chalcopyrite CuGaTe2 (I-42d) was studied in r2SCAN with spin-orbit coupling, where its ΔSO (r2SCAN+SOC) equals 0.571 eV, its r²SCAN spin-splitting energy ΔE at the VBM equals 0.000 meV, its linear-in-k spin-splitting parameter of the valence band edge from r²SCAN equals 0.14 eV Å, its relative weight of the Rashba component in the r2SCAN valence-band-edge spin texture equals 0.00 % and its fraction of the valence-band-edge spin texture along a single axis (r2SCAN) equals 50 %.
Within r2SCAN with spin-orbit coupling, CdZn3Te4 (P-43m) is found to have a ΔSO (r2SCAN+SOC) of 0.855 eV, a r²SCAN spin-splitting energy ΔE at the VBM of 0.000 meV, a CBM spin splitting (r2SCAN) of 0.000 meV, a linear spin-splitting coefficient at the conduction band minimum (r2SCAN) of 0.00 eV Å and a Rashba character of the spin texture around the conduction band minimum in r²SCAN of 0.00 %.
ZnInAsTe (R3m) was studied in r2SCAN with spin-orbit coupling, where its ΔSO (r2SCAN+SOC) equals 0.543 eV, its r²SCAN spin-splitting energy ΔE at the VBM equals 0.000 meV, its linear-in-k spin-splitting parameter of the valence band edge from r²SCAN equals 0.02 eV Å, its relative weight of the Rashba component in the r2SCAN valence-band-edge spin texture equals 0.00 % and its CBM spin splitting (r2SCAN) equals 0.000 meV.